Computed values

Q: What does DFT-r2SCAN give for a Zn atom (bonded to 4 O at 1.92 to 2.03 Å) in amorphous mixed oxide of indium, gallium and zinc in the atomic proportions 1:1:4 (pristine, quenched model 3) (remark: such values missed their lab check; a learned potential made the glass)?
A: The QCC C_Q for Zn-67 is -18.2 MHz and the electric-field-gradient (EFG) asymmetry η is 0.34.

Q: What does r²SCAN with semicore states give for a Zn atom (bonded to 4 O at 1.91 to 2.05 Å) in amorphous InGaZnO4 (cooled at 270 K/ps) (defect-free, quenched sample 3) (remark: such values missed their lab check; a learned potential made the glass; the sign means little, as η is near 1)?
A: The QCC C_Q for Zn-67 is 10.7 MHz.